Calculated properties

HISS gives interstitial H near the interface of SiO2 on relaxed Si0.25Ge0.75(001) (distance to interface 2 = 2.8 Å, in a-SiO₂, CN(Ge) = 1 at q = +1, CN(H) = 1 at q = -1) (remark: one site in one model; shallow levels aren't counted; the defect moves or rebonds away from this site; its depth differs with its charge) a stable charge state at the VBM of Si₀.₂₅Ge₀.₇₅ of 1 e and a lowest-energy charge state with the Fermi level at the Si₀.₂₅Ge₀.₇₅ CBM of -1 e.

PBEsol on HSE06 geometries predicts that Cd on Ga's site next to Mn on Ga's site in wurtzite GaN [P63mc] (charge 0, spin 3/2, about Cs symmetry, nucleus: Mn with 4 N at 1.79 to 1.94 Å, part of the defect and with the most spin) (remark: not checked against measurements; the sign means little, as η is near 1) has a ⁵⁵Mn quadrupole coupling constant CQ of 63.9 MHz.

HSE06-D3(BJ)//r²SCAN+rVV10 gives the reaction O-H* + ZrCl4 → O-ZrCl3* + HCl (first ligand exchange) on OH-covered a-InGaZnO₄ with 6.9 OH sites per nm² (periodic cell with a 1.16 nm² cross section) (remark: one patch of a glass that a learned potential made) a calculated E_LUMO − E_HOMO of the thin slab before the step (surface states counted) of 3.01 eV, a vacuum-aligned highest occupied eigenvalue of the initial slab of -6.69 eV and an energy of the slab's lowest unoccupied state relative to the vacuum level before reaction of -3.68 eV.

LAK with a full core hole on r²SCAN geometries predicts that an O atom (neighbours Ga at 1.85 Å (which has 4 O), In at 2.10 Å (6 O), In at 2.12 Å (5 O)) in a-InGaZnO (In:Ga:Zn = 2:3:1) (pristine, quenched model 4, 1 eV broadening, energies calibrated against the measured ZnO peak) (remark: such values missed their lab check; a learned potential made the glass) has an O K-edge XANES onset energy at σ = 0.25 Mb of 531.75 eV, an O K-edge XAS centroid (528–548 eV) of 538.54 eV, an energy of the 1st of 4 peaks in the oxygen K-edge X-ray absorption spectrum of 533.1 eV, an O K-edge NEXAFS peak energy (2nd peak out of 4) of 534.8 eV, an E_peak (O K-edge absorption, peak 3 of 4) of 537.8 eV and an O K-edge XANES peak energy (peak 4 of 4) of 544.8 eV.